rVV10 predicts that monoclinic C28H10F8Se4 [P21/c] (remark: doubtful) has an average electron effective mass of 3.88 m_0.
r2SCAN+D3(BJ) predicts that triclinic C4H6N2Se4 [P-1] (under an applied pressure of 1 GPa) (remark: doubtful) has an average electron effective mass of 1.13 m_0.
DFT-PBEsol predicts that NaYCo4O8 [F-43m] (-3% biaxial strain in the (001) plane) has an average electron effective mass of 1.02 m_0.
DFT-r2SCAN gives orthorhombic ordered In0.5Ga0.5P0.5As0.5 [Pmm2] an average electron effective mass of 0.06 m_0.
rev-vdW-DF2 gives CS2 [P42/mnm] (at 1.5 GPa) an average electron effective mass of 0.87 m_0.
DFT-r2SCAN gives rhombohedral Cu3TeS3F [R3m] an average electron effective mass of 0.50 m_0.
DFT-HSE06 predicts that trigonal silver thioaluminate [P3m1] (shear strain of +4.5% between the [1-100] and [0001] directions) has an average electron effective mass of 0.22 m_0.
r2SCAN+D3(BJ) gives C7H5IO2 [P21] (at 1.5 GPa) (remark: doubtful) an average electron effective mass of 3.80 m_0.
mBJ gives monoclinic Cs2SrSnGeTe4 [Cm] (at the lattice parameters of Cs2SrSnGeSe4) an average electron effective mass of 0.38 m_0.
BLYP gives trigonal Mg5ZnSe3Te3 [P3m1] (biaxially strained by +1.5% in the (11-20) plane) an average electron effective mass of 0.16 m_0.
DFT-r2SCAN predicts that Sc3IrO6 [R-3] (remark: doubtful) has an average electron effective mass of 2.52 m_0.
mBJ predicts that orthorhombic Bi2TeO6 [Aea2] has an average electron effective mass of 0.58 m_0.
r2SCAN+rVV10 gives orthorhombic MgInBr3 [Pnma] an average electron effective mass of 0.54 m_0.
DFT-HSE06 gives trigonal CsCdCoH6 [P312] (under an applied pressure of 6 GPa) (remark: doubtful) an average electron effective mass of 1.07 m_0.
HSE06+D3(BJ) predicts that HfNAt [Pmmn] has an average electron effective mass of 0.39 m_0.
DFT (LDA) gives rhombohedral lanthanum gallium oxide an average electron effective mass of 0.50 m_0.